According to HSE06@PBE, CaFCl(11$\bar{2}$0) [P6$_{3}$/mmc, hexagonal] (9.8 Å film) has an E$_{vac}$ − E$_{VBM}$ of 7.6 eV.